Computed values

At the PET-OMAD-S (machine-learned potential) level, SnSiS4 (space group No. 82) shows an energy of mixing ΔE_mix (reference states: SiS2 and SnS2, both in space group I-42d) of -16.54 meV atom⁻¹.